Calculated properties

## single Ru atom adsorbed at a close-packed step of Cu(100)
RPBE results
remark: the same calculation in r2SCAN+rVV10 missed its lab check on metal adatoms; the adatom is metastable, as it's lower once it enters or rearranges the surface
E<sub>ads</sub>(step foot) relative to the gas-phase atom (negative = exothermic): -3.675 eV

## reaction Mo(N(CH3)2)4* → Mo(CH3NCH2)(N(CH3)2)3* + H* on Mo(110) precovered with 1.7 N(CH3)2 per nm², 1.75 nm² cell
r²SCAN+rVV10//rev-vdW-DF2 results
remark: the same calculation in rev-vdW-DF2 missed its lab check on clean surfaces' barriers
activation energy from the adsorbed reactant: 0.42 eV
transition-state energy relative to the gas-phase reactant: -3.56 eV
ΔE<sub>a</sub>,app (covered − clean), with gas-phase reference states: 0.40 eV